- YZr8 (P6/mmm): r2SCAN+SOC electronic DOS in a window of about ±0.2 eV centered on the Fermi energy 0.656 states/eV per atom
- germanium carbide (P-6m2): LDA electronic DOS in a window of about ±0.2 eV centered on the Fermi energy 0.365 states/eV per atom, average band velocity magnitude at EF 10.27 10⁵ m/s
- TaAg2Al5 (I4/mmm): MS-PBEl electronic DOS in a window of about ±0.2 eV centered on the Fermi energy 0.315 states/eV per atom
- Hg2ZnSe3 (P-3m1): HSE06 electronic DOS in a window of about ±0.2 eV centered on the Fermi energy 0.357 states/eV per atom
- NbRhAuZn (I-4m2): r2SCAN electronic DOS in a window of about ±0.2 eV centered on the Fermi energy 0.878 states/eV per atom, average band velocity magnitude at EF 2.514 10⁵ m/s
- In2Cu3SnSb3 (Cm), +3% strain along [010], no Poisson relaxation: r2SCAN (remark: doubtful) electronic DOS in a window of about ±0.2 eV centered on the Fermi energy 0.453 states/eV per atom
- Zr2Ru3IrSi2Ge (Amm2): WC electronic DOS in a window of about ±0.2 eV centered on the Fermi energy 0.532 states/eV per atom
- ordered TiVSi0.5Ge0.5 (I4mm): r2SCAN electronic DOS in a window of about ±0.2 eV centered on the Fermi energy 0.512 states/eV per atom